Computed values

harmonic transition-state theory on r2SCAN+rVV10//rev-vdW-DF2 run on loss of one F atom from adsorbed BF2 to the Ru(0001) surface, leaving BF* and F* (remark: the same calculation in rev-vdW-DF2 missed its lab check on barriers) finished: decadic logarithm of the forward rate coefficient in s⁻¹ at 200 °C = 5.2, decadic logarithm of the forward rate coefficient in s⁻¹ at 300 °C = 6.5, decadic logarithm of the forward rate coefficient in s⁻¹ at 400 °C = 7.5, log10 of the reverse rate constant in s⁻¹ at 300 °C, per site at unit coverages = 7.3
harmonic transition-state theory on RPBE//rev-vdW-DF2 run on CH3OH + Br → CH3O + HBr reaction with all species adsorbed on Mo(111) finished: log10 of the forward reaction rate per site in s⁻¹ at unit coverages and 200 °C = -0.9, log10 of the forward reaction rate per site in s⁻¹ at unit coverages and 300 °C = 1.6, log10 of the forward reaction rate per site in s⁻¹ at unit coverages and 400 °C = 3.4, log10 of the reverse rate constant in s⁻¹ at 300 °C, per site at unit coverages = 13.1